Calculations on FeNi9In2 (space group No. 123) with r2SCAN yield a formation energy from the elements of -0.1 eV atom⁻¹.
With r2SCAN, we obtain for Hf5NbSi4 (space group No. 83) a formation energy from the elements of -0.8 eV atom⁻¹.